[DFT (PBEsol)] A15 triniobium aluminide: density of states within about 0.4 eV of the Fermi level = 1.282 states/eV per atom
[DFT (PBEsol)] Ba2O6SnTa (Fm-3m, #225), 1/1 superlattice: density of states within about 0.4 eV of the Fermi level = 0.174 states/eV per atom
[DFT-LDA] CoNiCu (Imm2): density of states within about 0.4 eV of the Fermi level = 1.140 states/eV per atom, spin polarisation near the Fermi level = -67.11 %, largest spin moment on one atom = 1.576 μB
[r2SCAN meta-GGA] HfZrCN (C2/m), 1 + 1 superlattice: density of states within about 0.4 eV of the Fermi level = 0.232 states/eV per atom
[DFT (PBE)] ordered Hf2.5Ti2.5Nb (Pc, #7), 2/2 superlattice: density of states within about 0.4 eV of the Fermi level = 1.415 states/eV per atom
[r2SCAN meta-GGA] NbMoS4 (Cm) (remark: doubtful): density of states within about 0.4 eV of the Fermi level = 0.408 states/eV per atom
[DFT-LDA] PtSSeSnTe2 (P3m1, #156), 1/1 superlattice: density of states within about 0.4 eV of the Fermi level = 0.416 states/eV per atom
[DFT-LDA] Al4Ba (I4/mmm, #139): density of states within about 0.4 eV of the Fermi level = 0.292 states/eV per atom